Computed values

Compound; Symmetry; Case; Theory; Remark; Result
F2O6P2Sn; P-3; -; rev-vdW-DF2; doubtful; hole mass (harmonic mean over directions) 3.655 m_e
Ba4Bi2S (barium bismuth sulfide); I4/mmm; at 3 GPa; DFT (PBEsol); -; hole mass (harmonic mean over directions) 0.416 m_e
C10H6F6N2O2; P-1; at 6 GPa; DFT-LDA; -; hole mass (harmonic mean over directions) 2.279 m_e
KAu2P (potassium gold phosphide); I-42d; (001) in-plane biaxial strain of -1.5%; MGGAC; -; hole mass (harmonic mean over directions) 0.276 m_e
HgN3 (mercury nitride); P2_1/c; -; optB88-vdW; -; hole mass (harmonic mean over directions) 0.859 m_e
2H-WTe2; P63/mmc; at 4 GPa; TM; doubtful; hole mass (harmonic mean over directions) 1.148 m_e
PbCd3S4; Pm; -; DFT (PBEsol); -; "hole mass (harmonic mean over directions) 0.842 m_e; median energy of the optical transitions 4.815 eV"
HgCd3S4; R3m; -; DFT (PBEsol); -; "hole mass (harmonic mean over directions) 0.173 m_e; shear modulus (Hill average) 17.10 GPa; Young's modulus (Hill average) 46.93 GPa; elastic constant C11 90.48 GPa; elastic constant C12 49.95 GPa"
B3BaLiN6Pb3; R-3m; -; r2SCAN meta-GGA; -; hole mass (harmonic mean over directions) 0.428 m_e
Ba3ZnO4 (barium zinc oxide); Amm2; -; rSCAN; doubtful; hole mass (harmonic mean over directions) 2.171 m_e
AgK5O2Po; P4/mmm; -; AM05; -; hole mass (harmonic mean over directions) 1.609 m_e
BaNiO3 (barium nickel oxide); P6_3mc; (10-10) in-plane biaxial strain of +2%; DFT (PBEsol); -; "hole mass (harmonic mean over directions) 2.031 m_e; energy relative to the unstrained cell 4.732 meV/atom; mean in-plane stress, positive in tension 3.176 GPa"